Calculated properties

Compound; System; Theory; Remark; Product-state length of the new I-Zn bond [Å]
fluorinated wz-ZnO(10-10), 11.9 F nm⁻²; ligand transfer F* + HI → I* + HF, which hands I to a top Zn atom (originally bonded to 4 F and 1 O), 1.34 nm^2 surface supercell; r2SCAN+rVV10; the surface is metastable, as it has a lower form; 2.61